Simulation summary

TiNiZn2 in Fm-3m | r²SCAN | density 7.51 g/cm³ | formation energy with respect to competing phases 95 meV atom⁻¹ | cohesive energy 3.31 eV/atom | D(E_F) 0.49 per eV per atom